First-principles data

fluorite-type CoSi2 (Fm-3m) / vdW-DF-cx / D(E) averaged from about 0.2 eV below to about 0.2 eV above EF 0.338 states/eV per atom / ⟨vF⟩ 7.542 10⁵ m/s